Simulation summary

Q: What does DFT-PBEsol give for Co1 Fe1 Ni1 Pt1 [Pmmm, orthorhombic]?
A: The density of states within about 0.2 eV of the Fermi level is 0.714 states/eV per atom, the mean Fermi velocity is 3.587 10⁵ m/s, the spin polarisation near the Fermi level is -42.28 % and the largest spin moment on one atom is 2.849 μB.